Calculated properties

When CsZn₄As₃ (space group P4/mmm, No. 123) is calculated with HSE06 hybrid DFT, the calculated E<sub>g</sub> (direct) is 0.603 eV.
When CsO<sub>2</sub>Y (space group P6<sub>3</sub>/mmc) (at 10 GPa) is calculated with HSE06 hybrid DFT, the calculated E<sub>g</sub> (direct) is 4.521 eV.
When Cd<sub>2</sub>O<sub>3</sub>Te<sub>2</sub>Zn<sub>3</sub> (space group P1) is calculated with HSE06 hybrid DFT, the calculated E<sub>g</sub> (direct) is 1.141 eV.
When HfPtS<sub>8</sub>Sn<sub>2</sub> (space group P2/m) (on the lattice of HfSn2PtSe8) is calculated with rev-vdW-DF2, the calculated E<sub>g</sub> (direct) is 0.657 eV.
When Sc2BiSbSe6 (space group Cm) (+3% shear strain between [001] and [010]) is calculated with DD-PBE0, the calculated E<sub>g</sub> (direct) is 1.383 eV.
When S<sub>3</sub>Ti (space group P2<sub>1</sub>/m) (+4.5% shear strain between [010] and [001]) is calculated with r2SCAN50, the calculated E<sub>g</sub> (direct) is 3.548 eV. In experiments on unstrained S3Ti (P21/m), the band gap is 1.3 eV.
We ran HSEsol on C3Se8 (space group P-1) and found that its calculated E<sub>g</sub> (direct) is 2.091 eV.
When GeHfO<sub>7</sub>Sr<sub>3</sub> (space group I4mm) is calculated with DFT (PBEsol), the calculated E<sub>g</sub> (direct) is 3.192 eV.
When PtCuO2 (space group P2/m) (on the lattice of PtAgO2) is calculated with HSE06 hybrid DFT, the calculated E<sub>g</sub> (direct) is 1.424 eV.
When ferroelectric orthorhombic HfO<sub>2</sub> (-1.5% uniaxial strain along [001]) is calculated with r2SCAN meta-GGA, the calculated E<sub>g</sub> (direct) is 5.200 eV. Experimentally, unstrained HfO2 (phase not stated) has a smallest direct gap of 5.9 eV.
We ran DD-PBE0 on CuN<sub>2</sub>P (space group I-42d) (+1.6% biaxial strain in the (100) plane, other dimensions held) and found that its calculated E<sub>g</sub> (direct) is 3.574 eV.
We ran PBEsol0 on C<sub>20</sub>H<sub>17</sub>ClN<sub>2</sub>O<sub>4</sub> (space group P1) (at 8 GPa) and found that its calculated E<sub>g</sub> (direct) is 4.629 eV.
We ran PBE0 on As<sub>7</sub>In<sub>8</sub>Sb (space group R3) (-3% uniaxial strain along [11-20]) and found that its calculated E<sub>g</sub> (direct) is 0.646 eV.
When CuS<sub>2</sub>Sc<sub>5</sub>Se<sub>6</sub> (space group R3m) (+1% biaxial strain in the (0001) plane) is calculated with N12-SX, the calculated E<sub>g</sub> (direct) is 1.865 eV.
We ran DFT (PBEsol) on AlInO<sub>7</sub>Zn<sub>4</sub> (space group P6<sub>3</sub>/mmc) (-2.4% uniaxial strain along [1-100], other dimensions held) and found that its calculated E<sub>g</sub> (direct) is 1.256 eV.
We ran DFT-LDA on α-tetrathiafulvalene (C6H4S4) (space group P21/c) (+0.5% biaxial strain in the (001) plane) and found that its calculated E<sub>g</sub> (direct) is 1.250 eV.